First-principles data

With HSE06, we obtain for V$_{\mathrm{O}}$-V$_{\mathrm{Sn}}$ in rutile tin dioxide in P4$_2$/mnm, No. 136 (charge -1, spin 1/2, about C1 symmetry, nucleus: Sn with 6 O at 1.93 to 2.13 Å, 2.09 Å from the atom with the most spin) (remark: the isotropic part lacks core polarization) a smallest-magnitude principal value of the ¹¹⁹Sn hyperfine tensor of 153 MHz, a ¹¹⁹Sn HFC tensor principal value (second largest in magnitude) of 154 MHz and a largest-magnitude principal value of the ¹¹⁹Sn hyperfine tensor of 172 MHz.